Calculated properties

thermal ALD of RhAl on Al/Rh-terminated RhAl(110) from Rh(acac)(CO)2, then Al(C2H5)3, doses: 10 Pa for 2 s then 100 Pa for 10 s, with 5 s purges, acac: acetylacetonate by a mean-field microkinetic model on RPBE//rev-vdW-DF2 (worse than guessing on published processes) (remark: this model missed its lab check; the model has no sink for the precursor's carbon, so any that stays limits growth; saturation is unsure, as dense layers rebuild the surface; no growth of RhAl, with solid Al2O3 favoured; that may be false, as this functional puts deposition too far uphill; not yet steady) => net Al growth per cycle (100 °C) 0.00 atoms/nm², net Rh growth per cycle (100 °C) 0.011 atoms/nm², net Al growth per cycle (300 °C) 0.00 atoms/nm², net Rh growth per cycle (300 °C) 0.0076 atoms/nm², net Al growth per cycle (400 °C) 0.0095 atoms/nm², net Rh growth per cycle (400 °C) 0.0073 atoms/nm²
thermal atomic layer deposition of RuAl from sequential pulses of Ru(CO)5, Al(N(CH3)2)3 and H2 on the Al-terminated RuAl(100) surface, doses: 10 Pa for 2 s then 100 Pa for 10 s then 100 Pa for 10 s, with 5 s purges by a mean-field microkinetic model on optB88-vdW//rev-vdW-DF2 (worse than guessing on published processes) (remark: this model missed its lab check; growth from the precursor alone may be false; the model has no sink for the precursor's carbon, so any that stays limits growth; the cycles deposit an excess of the co-reactant's metal, off the film's composition, with solid C favoured; the co-reactant alone keeps depositing its own metal) => net Al growth per cycle (400 °C) 130 atoms/nm², net Ru growth per cycle (400 °C) 0.34 atoms/nm²
thermal ALD of IrAl on Al/Ir-terminated IrAl(110) from Ir(acac)(CO)2, then AlH(CH3)2, doses: 10 Pa for 2 s then 100 Pa for 10 s, with 5 s purges, acac: acetylacetonate by a mean-field microkinetic model on rev-vdW-DF2 (worse than guessing on published processes) (remark: this model missed its lab check; growth from the precursor alone may be false; the model has no sink for the precursor's carbon, so any that stays limits growth; no growth of IrAl, with solid C favoured; that may be false, as this functional puts deposition too far uphill; not yet steady) => net Al growth per cycle (100 °C) 0.00 atoms/nm², net Ir growth per cycle (100 °C) 0.010 atoms/nm²